First-principles data

The (101) facet of Ni4Ga2AlSi4P (space group P-42m, No. 111) (no spin) was studied in r2SCAN, where its surface energy equals 1.39 J/m2. The (010) surface of Ni3GaGe4Si (space group Imm2) (no spin) was studied in r2SCAN, where its work function equals 4.85 eV.